Relaxed structures from a DFT study of the aqueous cleavage of the Si-Si bond of Si(OH)-Si at a corner of a ten-atom cage cut from silicon and capped with H, as on a (111) face (a cluster model of silicon) by OH⁻; 3 further explicit waters

They can include metastable forms and fragments. Learned potentials proposed many of the starting structures.

The reactants' complex (23 H, 5 O and 10 Si atoms, charge -1, singlet), relaxed in B3LYP-D4 in a continuum of water:
38
pbc="F F F"
O -0.528 0.656 2.359
Si -0.063 0.349 0.834
Si 2.151 -0.464 0.75
Si 2.861 -0.912 -1.443
Si 1.448 -2.525 -2.395
Si -0.763 -1.74 -2.395
Si -0.858 0.222 -3.677
Si 0.534 1.855 -2.728
Si 2.739 1.054 -2.717
Si -0.154 2.278 -0.522
Si -1.434 -1.277 -0.192
O 1.11 2.193 3.783
O -3.648 -1.182 3.319
O -3.028 1.479 2.625
O -0.902 -1.484 3.871
H 0.498 1.612 3.242
H 2.268 -1.716 1.555
H 3.083 0.528 1.365
H 4.266 -1.419 -1.443
H 1.882 -2.822 -3.79
H 1.537 -3.794 -1.618
H -1.653 -2.773 -3.005
H -0.427 -0.062 -5.076
H -2.26 0.725 -3.733
H 0.463 3.104 -3.543
H 3.648 2.085 -2.14
H 3.19 0.787 -4.112
H -1.546 2.819 -0.552
H 0.71 3.353 0.049
H -2.854 -0.818 -0.217
H -1.407 -2.548 0.589
H 1.988 2.036 3.407
H -3.567 -0.242 3.042
H -2.72 -1.421 3.539
H -3.318 1.757 1.744
H -2.066 1.209 2.507
H -0.709 -0.68 3.298
H -0.47 -2.223 3.419

The products' complex (23 H, 5 O and 10 Si atoms, charge -1, singlet), relaxed in B3LYP-D4 in a continuum of water:
38
pbc="F F F"
O -2.944 -0.274 -0.978
Si -1.517 0.457 -1
Si 0.042 -0.586 -2.446
Si 2.263 0.152 -2.148
Si 2.356 2.041 -0.759
Si 1.502 1.517 1.362
Si 2.832 -0.176 2.296
Si 2.831 -2.105 0.96
Si 3.57 -1.548 -1.198
Si 0.705 -3.091 0.898
Si -0.747 0.822 1.221
O -4.855 1.243 -0.006
O -3.409 3.532 -0.324
O -3.414 -2.2 0.795
O -1.543 1.998 -1.664
H -0.278 -2.174 0.277
H 0.027 -2.073 -2.35
H -0.341 -0.256 -3.853
H 2.863 0.497 -3.473
H 3.771 2.495 -0.633
H 1.584 3.162 -1.365
H 1.618 2.72 2.239
H 2.337 -0.513 3.661
H 4.239 0.299 2.435
H 3.77 -3.105 1.551
H 3.535 -2.757 -2.069
H 4.991 -1.104 -1.106
H 0.738 -4.347 0.101
H 0.237 -3.415 2.272
H -1.569 1.924 1.81
H -0.928 -0.348 2.129
H -2.737 -2.103 1.481
H -3.997 2.757 -0.124
H -3.054 3.804 0.536
H -3.204 -1.478 0.132
H -4.14 0.622 -0.365
H -2.151 2.634 -1.21
H -4.983 0.975 0.916

An intermediate (23 H, 5 O and 10 Si atoms, charge -1, singlet), relaxed in B3LYP-D4 in a continuum of water:
38
pbc="F F F"
O -2.092 -0.12 -2.243
Si -1.012 0.402 -1.035
Si -1.996 0.946 1.02
Si -0.632 0.583 2.902
Si 1.609 1.035 2.393
Si 2.384 -0.482 0.784
Si 2.134 -2.659 1.621
Si -0.154 -3.044 1.928
Si -0.811 -1.625 3.671
Si -1.228 -2.295 -0.033
Si 1.245 -0.185 -1.254
O 0.408 2.346 -4.16
O -0.85 2.007 -1.738
O -0.955 -0.039 -4.836
O 0.911 3.835 -0.634
H -2.485 -0.994 -2.105
H -2.405 2.387 1.068
H -3.257 0.169 1.205
H -1.076 1.526 3.974
H 2.44 0.932 3.627
H 1.75 2.435 1.896
H 3.832 -0.205 0.533
H 2.925 -2.804 2.879
H 2.709 -3.621 0.636
H -0.354 -4.465 2.361
H 0.017 -1.797 4.901
H -2.227 -1.881 4.065
H -2.663 -2.717 0.215
H -0.802 -3.351 -1.034
H 1.359 -1.444 -2.044
H 2.031 0.837 -2.017
H 1.352 2.191 -4.009
H -0.004 2.257 -3.265
H -1.681 2.497 -1.847
H -0.417 0.775 -4.729
H -1.4 -0.124 -3.966
H 0.283 3.165 -0.993
H 1.111 3.525 0.262
